First-principles data

r²SCAN+rVV10//rev-vdW-DF2 gives the elementary step CHCHCO* + * → C2H2* + CO* on Ir(100) (remark: not checked against measurements) a ΔE_rxn (species adsorbed separately) of -1.59 eV.
r²SCAN+rVV10 gives the reaction Ge-Se + H2S → Ge-SH + H-Se of one molecule with one Ge-Se bond in amorphous GeSe2 (lowest found in a search over such bonds) (remark: this method missed its lab check on reaction energies; a learned potential made the glass) an energy change on reaction, starting from the free gas and the gas-free glass (negative when favoured) of -0.19 eV.
rev-vdW-DF2 predicts that the surface reaction SiH3CH2CHCH2_ads → SiH2CH2CHCH2_ads + H_ads on NiSi(010) terminated by both Ni and Si atoms (axis convention b < a < c) (remark: not checked against measurements) has a ΔE_rxn (species adsorbed separately) of -0.35 eV.
optB88-vdW//rev-vdW-DF2 predicts that the loss of one H atom from adsorbed CH3OH to the Mo(110) surface, leaving CH2OH* and H*, at a CO precoverage of 12.5 per nm² (1.12 nm² surface supercell) (remark: not checked against measurements) has a ΔE_rxn (species adsorbed separately) of 0.64 eV.
RPBE//rev-vdW-DF2 predicts that HCOOH(a) → HCOO(a) + H(a) on Ru(0001) precovered with 0.6 p-cymene/nm² (1.59 nm² cell, cymene: p-cymene) (remark: not checked against measurements) has a ΔE_rxn (species adsorbed separately) of -0.86 eV.
rev-vdW-DF2 predicts that CH3NH* dissociation to CH2NH* and H* on Mo/Si-terminated t-MoSi2(110) (remark: not checked against measurements) has a ΔE_rxn (species adsorbed separately) of -0.04 eV.
rev-vdW-DF2 predicts that the reaction Al(CH3CH(CH2)CH3)Cl2* → Al(CH3CH(CH2)CH3)Cl* + Cl* on Al/Cu-terminated η2-CuAl(001) (axes b < c < a) (remark: this method puts whole depositions too far uphill) has a ΔE_rxn (species adsorbed separately) of 0.25 eV.
ωB97M-V//r²SCAN+rVV10 predicts that the ligand transfer F* + AlCl(CH3)2 → Cl* + AlF(CH3)2, which hands Cl to a top Ga atom (originally bonded to 3 F and 2 O) on (010) surface of fluorinated β-Ga2O3, 11.6 F atoms/nm² (surface unit cell of 1.37 nm²) (remark: not checked against measurements; the ligand ends on another atom; the surface is metastable, as it has a lower form) has a ΔE_rxn (separated reactants → separated products) of -0.59 eV and a desorption energy of the product molecule of 1.64 eV.
optB88-vdW//rev-vdW-DF2 gives the elementary step CH3CCH* → CH2CCH* + H* on the Al/Cu-terminated θ-CuAl2(101) surface (remark: not checked against measurements) a ΔE_rxn (species adsorbed separately) of 0.44 eV.
r²SCAN+rVV10//rev-vdW-DF2 predicts that the reaction NH* + O* → OH* + N* on Hf/N-terminated HfN(100) (remark: not checked against measurements) has a ΔE_rxn (species adsorbed separately) of 0.80 eV.
rev-vdW-DF2//r²SCAN+rVV10 gives the etch step (*O)(*Si)(*SiCl)SiCl + Cl(g) → Si-Cl-Si, with the radical bridging the two atoms whose bond has parted (Cl• breaking the Si-Si dimer bond; O inserted in one of its back bonds) on Si(100) 2×1 with both atoms of every dimer bearing one Cl (surface unit cell of 1.18 nm²) (remark: not checked against measurements; the product isn't quite the equation's; without the halogen atom's spin-orbit coupling) a lowest reaction energy found among the sites, separated reactants to product of -1.89 eV.
HSE06-D3(BJ)//r²SCAN+rVV10 with a ωB97M-V cluster correction predicts that the etch step (*Ge)GeF3 + H(g) → *Ge• + GeHF3(g) (H• breaking the last Ge-Ge back bond) on Ge(111) covered by 1 ML H (one per top Ge atom) (surface unit cell of 1.25 nm²) (remark: not checked against measurements) has a ΔE_rxn (separated reactants → separated products) of -0.73 eV, a reaction energy from the separated reactants to the adsorbed products, before desorption of -1.02 eV and a desorption energy of the product molecule of 0.30 eV.
RPBE//rev-vdW-DF2 predicts that on Pt(111), the step Pt(cyclo-C(CH2)CHCHCHCH)(CH3)3(a) → Pt(CH3)3(a) + cyclo-C(CH2)CHCHCHCH(a) (remark: this method puts whole depositions too far uphill; an adsorbate's ring lies on the surface, and has nearly left its metal) has a ΔE_rxn (species adsorbed separately) of -1.54 eV.
rev-vdW-DF2 predicts that the reaction Ta((CH3)3CN)(N(CH3)2)2(NH2)* → Ta((CH3)3CN)(HN(CH3)2)(N(CH3)2)(NH)* on N-terminated ε-TaN(10-11) (remark: this method puts whole depositions too far uphill) has a ΔE_rxn (species adsorbed separately) of 0.08 eV.
rev-vdW-DF2 on r²SCAN+rVV10 geometries predicts that the reaction Si-O + HBr → Si-Br + H-O of one molecule with one Si-O bond in SiOₓ glass (x = 1.75, simulated as Si40O70) (attack at the Si of one SiO4 unit, 1.62 Å bond taken as typical, leaving O shared by 2 Si with a bridging angle of 127°) (remark: the same calculation in r2SCAN+rVV10 missed its lab check on reaction energies; the glass is a bond-switching model; the attacked bond doesn't fully break) has an energy change on reaction, starting from the free gas and the gas-free glass (negative when favoured) of 1.29 eV.
r²SCAN+rVV10//rev-vdW-DF2 predicts that Ni(CH2CHCH2)(CH2CHCH)* → Ni(CH2CHCH2)* + CH2CHCH* on Al-terminated Ni2Al3(10-11) (remark: this method puts whole depositions too far uphill) has a ΔE_rxn (species adsorbed separately) of -0.06 eV.